Computed values

With rev-vdW-DF2, we obtain for an antiparallel bilayer of Bi2Te3 midway between AbCaB CbAcB and AbCaB AcBaC stacking (atomic planes listed from the bottom, A/B/C for anions and a/b/c for cations) (remark: not checked against measurements; sensitive to the choice of valence shells) an energy relative to AbCaB CbAcB stacking of 35.89 meV per unit cell and an interlayer distance between facing atomic planes of 3.078 angstrom.